RPBE on rescaled rev-vdW-DF2 geometries gives Br in place of one Si atom 5.0 Å below the Ni/Si-terminated NiSi(010) surface (axes b < a < c) (remark: the same calculation in rev-vdW-DF2 missed its lab check on pure metals) an E_sub (Br from HBr(g) − ½H2(g), Si to Si(s)) of 3.74 eV.

RPBE on rescaled rev-vdW-DF2 geometries gives Ge in place of one Si atom 3.1 Å below the Ni-terminated δ-Ni2Si(100) surface (axes b < a < c) (remark: the same calculation in rev-vdW-DF2 missed its lab check on pure metals; the clean slab may be magnetic) an energy to replace one silicon atom with germanium using the elemental solids as reservoirs of 0.79 eV.

RPBE on rescaled rev-vdW-DF2 geometries gives the Sn_Ti defect 1.3 Å beneath the Al-terminated (110) surface of Al3Ti (Sn relaxes off the site) (remark: the same calculation in rev-vdW-DF2 missed its lab check on pure metals) a substitution energy referenced to solid α-Sn and solid Ti of 1.66 eV and an energy change on moving the impurity to this site from an equivalent site 4.0 Å below the surface of -0.65 eV.

r2SCAN+rVV10 on rescaled rev-vdW-DF2 geometries gives substitutional F on one Sc site 4.8 Å below the Sc-terminated ScSi(010) surface (axes c < a < b, F relaxes off the site) (remark: the same calculation in rev-vdW-DF2 missed its lab check on pure metals) an E_sub (F from HF(g) − ½H2(g), Sc to Sc(s)) of 2.34 eV.

RPBE on rescaled rev-vdW-DF2 geometries gives the Cu_Ta defect 4.0 Å beneath the Al-terminated (110) surface of Al3Ta (remark: the same calculation in rev-vdW-DF2 missed its lab check on pure metals) an energy to replace one tantalum atom with copper using the elemental solids as reservoirs of 1.42 eV.

rev-vdW-DF2 gives ferromagnetic Co(0001) with one Co atom at a depth of 1.9 Å replaced by Ag (remark: this method missed its lab check on pure metals) an Ag-on-Co substitutional formation energy E_form with chemical potentials from the elemental solids (Co ferromagnetic) of 1.71 eV and an energy change on moving the impurity to this site from an equivalent site 4.0 Å below the surface of 0.12 eV.

r2SCAN+rVV10 on rescaled rev-vdW-DF2 geometries gives Si in place of one Co atom 4.3 Å below the Co/Si-terminated CoSi(100) surface (remark: the same calculation in rev-vdW-DF2 missed its lab check on pure metals; the slab may have a lower magnetic state; the clean slab may be magnetic) a Si-on-Co substitutional formation energy E_form with chemical potentials from the elemental solids (Co ferromagnetic) of 2.59 eV.

BEEF-vdW on rescaled rev-vdW-DF2 geometries predicts that B in place of one Si atom 0.5 Å below the Si/Ti-terminated C54-TiSi2(131) surface (axes a < b < c) (remark: the same calculation in rev-vdW-DF2 missed its lab check on pure metals; a host atom moved far off its site) has an energy change on replacing one silicon atom with boron drawn from gaseous BH3 less 3/2 H2, the removed atom going to solid silicon of -0.17 eV and an energy change on moving the impurity to this site from an equivalent site 4.6 Å below the surface of -0.95 eV.

RPBE on rescaled rev-vdW-DF2 geometries predicts that one O atom filling a single W vacancy 1.2 Å beneath the Si-terminated (112) facet of tetragonal-phase WSi2 (O relaxes off the site) (remark: the same calculation in rev-vdW-DF2 missed its lab check on pure metals; metastable, as the impurity lies lower away from the site) has a substitution energy ΔE_sub (O reservoir: H2O gas minus H2, W reservoir: solid W) of 2.08 eV and an energy change on moving the impurity to this site from an equivalent site 5.1 Å below the surface of -1.53 eV.

BEEF-vdW on rescaled rev-vdW-DF2 geometries predicts that As in place of one Si atom in the top plane of the Si-terminated hexagonal MoSi2(10-11) surface (remark: the same calculation in rev-vdW-DF2 missed its lab check on pure metals) has an energy change on replacing one silicon atom with arsenic drawn from gaseous AsH3 less 3/2 H2, the removed atom going to solid silicon of -1.44 eV and an energy change on moving the impurity to this site from an equivalent site 4.5 Å below the surface of -1.72 eV.

BEEF-vdW on rescaled rev-vdW-DF2 geometries gives F in place of one Ru atom 4.2 Å below the Al/Ru-terminated RuAl(110) surface (F relaxes off the site) (remark: the same calculation in rev-vdW-DF2 missed its lab check on pure metals) an E_sub (F from HF(g) − ½H2(g), Ru to Ru(s)) of 2.59 eV.

rev-vdW-DF2 gives Ru in place of one Si atom 1.9 Å below the Co/Si-terminated CoSi2(110) surface (remark: this method missed its lab check on pure metals) an energy to replace one silicon atom with ruthenium using the elemental solids as reservoirs of 0.95 eV and an energy change on moving the impurity to this site from an equivalent site 3.8 Å below the surface of 0.10 eV.